MgAgAs-type HoPdSb was studied in r2SCAN, where its conduction-band effective mass equals 0.54 mₑ.
triclinic K$_2$NaH$_2$IO$_6$·4H$_2$O [P$\bar{1}$] was studied in r2SCAN+rVV10, where its conduction-band effective mass equals 0.86 mₑ.
monoclinic MgMn$_3$TiO$_8$ [Cm] was studied in r2SCAN+U, where its conduction-band effective mass equals 3.50 mₑ.
MgMnSnCl6 [P-31c] was studied in r2SCAN+U+rVV10, where its conduction-band effective mass equals 1.20 mₑ.
Within r2SCAN+rVV10, monoclinic Ba$_3$Sb$_4$Se$_9$ [P2$_1$/c] is found to have a conduction-band effective mass of 0.54 mₑ.
Within r2SCAN+rVV10, monoclinic Tl$_3$ScPu$_2$S$_6$ [C2/m] is found to have a conduction-band effective mass of 48.00 mₑ.
Within r2SCAN, monoclinic Li$_4$BiScO$_6$ [C2] is found to have a conduction-band effective mass of 0.77 mₑ.
RbOsO₄F [C2/m, no. 12] was studied in r2SCAN, where its conduction-band effective mass equals 29.00 mₑ.
Within r2SCAN, triclinic K$_4$PbO$_4$ [P$\bar{1}$] is found to have a conduction-band effective mass of 0.59 mₑ.
Within r2SCAN+rVV10, triclinic C$_{15}$H$_{19}$CoO [P$\bar{1}$] is found to have a conduction-band effective mass of 13.00 mₑ.
Within r2SCAN, Rb₃PuNb₂O₈ [P3̄m1, no. 164] is found to have a conduction-band effective mass of 5.00 mₑ.
Within r2SCAN+rVV10, orthorhombic KNaPo [Pnma] is found to have a conduction-band effective mass of 0.18 mₑ.
triclinic C$_{10}$H$_{15}$Br$_2$N$_3$Zn [P$\bar{1}$] was studied in r2SCAN+rVV10, where its conduction-band effective mass equals 4.50 mₑ.
RbK₂InCl₄ [P2/m, no. 10] was studied in r2SCAN+rVV10, where its conduction-band effective mass equals 0.75 mₑ.
Within r2SCAN+rVV10, triclinic C$_{18}$H$_{14}$BrNO$_2$ [P$\bar{1}$] is found to have a conduction-band effective mass of 4.40 mₑ.
monoclinic CaTe$_2$O$_5$ [P2$_1$/c] was studied in r2SCAN, where its conduction-band effective mass equals 1.00 mₑ.
Within r2SCAN+U, monoclinic Sr$_3$TiMo$_2$O$_9$ [C2] is found to have a conduction-band effective mass of 3.00 mₑ.
Within r2SCAN+rVV10, BiCuPdTe3 [P212121] is found to have a conduction-band effective mass of 0.36 mₑ.
orthorhombic BaLa$_2$NiO$_5$ [Immm] was studied in r2SCAN+U, where its conduction-band effective mass equals 0.94 mₑ.
Within r2SCAN+rVV10, triclinic C$_{22}$H$_{30}$O$_6$S$_2$ [P$\bar{1}$] is found to have a conduction-band effective mass of 15.00 mₑ.
orthorhombic Ag$_2$SnSiS$_4$ [Pmn2$_1$] was studied in r2SCAN, where its conduction-band effective mass equals 0.67 mₑ.
rhombohedral CaLa$_2$SnO$_6$ [R$\bar{3}$] was studied in r2SCAN, where its conduction-band effective mass equals 0.89 mₑ.
trigonal PtRhSbO$_6$ [P$\bar{3}$1c] was studied in r2SCAN, where its conduction-band effective mass equals 1.30 mₑ.
Within r2SCAN+rVV10, rhombohedral La$_3$YS$_6$ [R$\bar{3}$] is found to have a conduction-band effective mass of 2.80 mₑ.